Calculated properties

We ran r²SCAN on zinc-blende BeS in F-43m (+1.5% uniaxial strain along [001]) and found that its strain energy E_s is 1.257 meV atom⁻¹ and its σ_uniaxial (tensile > 0) is 1.940 GPa.
We ran PET-OMAD-S (machine-learned potential) on InGaO3 in R32 (+1.5% biaxial strain in the (10-10) plane) and found that its strain energy E_s is 4.257 meV atom⁻¹ and its average in-plane stress (tensile positive) is 4.008 GPa.